First-principles data

We ran PBEsol ΔSCF on r2SCAN+rVV10 geometries on a C atom (in C2H6N; bonded to 3 H and N; one of 2 alike) of the adsorbed product of the step Ti(NMe2)4 → Ti(NMe2)3* + NMe2* on bare Si(100) p(2×2) surface with tilted dimers (adsorbed at an areal density of 0.85/nm²) (remark: not checked against measurements; the product may have lower forms) and found that its core-level C 1s binding-energy shift (relative to C bonded to 3 H and N in gaseous Ti(NMe2)4, a mean over 8 such atoms) is -0.35 eV.

We ran DFT-r2SCAN on tetragonal (P42/nmc) Hf0.5Zr0.5O2 co-doped with Al on 3.12% and Sc on 3.12% of the cation sites, with compensating vacancies on 1.56% of the O sites (cell and ions relaxed to zero stress, single Hf15Zr15AlScO63 SQS cell) (remark: the same calculation in r2SCAN+rVV10 missed its lab check) and found that its energy relative to the polar Pca21 phase is 23.9 meV per formula unit.

We ran rev-vdW-DF2//r2SCAN+rVV10 on the reaction O-SiHMe2* + NH3 → O-SiMe2(NH2)* + H2 (co-reactant's ligand exchange; following O-H* + SiH2Me2 → O-SiHMe2* + H2; the grafted Si is bonded to one O of the surface) on (101)-oriented alpha-cristobalite SiO2 with a silanol number of 4.9 OH/nm2 (all single silanols) (1.63 nm² supercell) (remark: not checked against measurements) and found that its adsorption energy before reaction (negative if bound) is -0.74 eV, its reaction energy (from the separated reactants to the separated products) is -0.91 eV, its reaction energy (from the separated reactants to the adsorbed products, before desorption) is -0.98 eV and its desorption energy of the gaseous product is 0.06 eV.

When H interstitial close to the Ge(001)/GeO2 interface (1.9 Å into amorphous GeO2 from interface 2, bonded to 1 O at charge +1 and to 1 Ge at charge -1, EF at the Ge VBM, H2 molecule reference) is calculated with DFT-HSE06 (remark: one site in one model; not checked against measurements), the formation energy (charge +1) is -0.39 eV.

When an In atom (bonded to 5 O; 3.87 Å from the defect) at interstitial H (charge -1; as H on metal; nearest metals In at 1.9 Å, In at 2.0 Å, Zn at 2.7 Å, Ga at 2.9 Å and In at 3.4 Å) in amorphous In-Ga-Zn oxide (In:Ga:Zn = 3:1:1) is calculated with DFT-r2SCAN (remark: not checked against measurements; a learned potential made the glass; usually not the lowest form at this charge; without the cell's charged background, about 0.2 eV higher per unit of positive charge; with the core hole its sign may differ), the initial-state In 1s binding-energy shift (relative to its element's mean in the defect-free film) is 0.11 eV and the initial-state In 1s binding-energy shift (relative to the same atom without the defect) is 0.07 eV.

We ran DFT-HSE06 on interstitial H near the SiO2/Si0.75Ge0.25(001) interface, with the Si0.75Ge0.25 strained to Si (distance to interface 2 = 1.0 Å, in a-SiO2, CN(O) = 1 at q = +1, CN(Si) = 1 at q = -1) (remark: one site in one model; this method missed its lab check; includes rebonding) and found that its mass-weighted displacement ΔQ between the charge states (+1/-1) is 5.6 amu^½ Å.

We ran ωB97X-D3(BJ) on an intermediate of the gas-phase reaction RuCp2 + Si(OCH3)(OSiH3)3 → Ru(CH3O)Cp + Si(OSiH3)3(cyclo[CHCHCHCHCH]) (singlet, with both the old and the new bonds; second reactant: a molecular model of a methoxy group; surface modeled: silica) and found that its Si-C distance (bond that the reaction forms) is 1.89 Å and its Si-C Mayer bond order (bond that the reaction forms) is 0.96.

When an O atom (bonded to 4 Zn; 2.68 Å from the defect) at an O vacancy holding one H (charge +1; as H on metal; the missing O was bonded to 1 In and 3 Zn; nearest metals Zn at 1.7 Å, In at 1.9 Å, Zn at 2.2 Å, Zn at 2.7 Å and In at 3.3 Å) in amorphous In-Zn-O with In:Zn = 1:2 is calculated with LAK on r2SCAN geometries (remark: such values missed their lab check; a learned potential made the glass), the quadrupole coupling C_Q of ¹⁷O is 1.79 MHz.

We ran DFT-HSE06 on N on O's site next to Ta on Hf's site in monoclinic HfO2 in P21/c (in its lowest form at each charge) (remark: the supercell may bias an open shell's anisotropy; not checked against measurements) and found that its slope of the formation energy with tensile biaxial strain in the (001) plane (charge -1, Fermi level at the valence band top) is -29 meV/% and its slope of the formation energy with tensile strain under uniaxial stress along [100] (charge -1, Fermi level at the valence band top) is -49 meV/%.

We ran DFT-r2SCAN on a Ga atom (bonded to 4 O; 2.22 Å from the defect) at interstitial H (charge -1; as H on metal; nearest metals Zn at 1.6 Å, Ga at 2.2 Å, Ga at 2.6 Å, Ga at 3.0 Å and Zn at 3.1 Å) in amorphous In-Ga-Zn oxide (In:Ga:Zn = 1:1:4) (remark: such values missed their lab check; a learned potential made the glass; usually not the lowest form at this charge; includes a lasting rearrangement of the glass) and found that its quadrupole coupling C_Q of ⁷¹Ga is 30.7 MHz and its field-gradient asymmetry η is 0.46.

When an N vacancy near the interface of Al2SiO5 on GaN(0001) (0.8 Å into the GaN from interface 2, the N face, (000-1), of GaN against Al2SiO5, total charge +1, reaction: among the atoms of the N vacancy + H2, a step that breaks Ga-H and Si-H and forms Ga-H and Si-H) is calculated with DFT-r2SCAN (remark: one path at one site in one model; a more direct path may be much lower; only H's modes are counted, with one too many at the saddle; not checked against measurements), the zero-point correction to the forward barrier (with hydrogen) is -0.006 eV, the zero-point correction to the forward barrier (with deuterium) is -0.004 eV, the zero-point correction to the reverse barrier (with hydrogen) is -0.006 eV, the zero-point correction to the reverse barrier (with deuterium) is -0.004 eV, the zero-point correction to the reaction energy (with hydrogen) is 0.000 eV and the zero-point correction to the reaction energy (with deuterium) is 0.000 eV.

When the Si-O bond-breaking reaction between the SiON model cluster Si(OH)3-OSi(NH2)3 and water in aqueous solution (in neat water with 3 additional explicit waters, associative route) is calculated with PBE0-D3(BJ)/SMD//B3LYP-D4 (remark: this method missed its lab check), the Gibbs energy of the reactant complex relative to the separated reactants (25 °C) is -7.8 kJ/mol, the Gibbs energy of the first intermediate relative to the separated reactants (adduct, 25 °C) is 54.1 kJ/mol, the Gibbs energy of the second transition state relative to the separated reactants (2 H transfers, 25 °C) is 67.4 kJ/mol, the Gibbs energy of the second intermediate relative to the separated reactants (adduct, 25 °C) is 36.9 kJ/mol, the Gibbs energy of the third transition state relative to the separated reactants (Si-O breaks, 25 °C) is 52.1 kJ/mol and the Gibbs energy of the product complex relative to the separated reactants (25 °C) is 7.0 kJ/mol.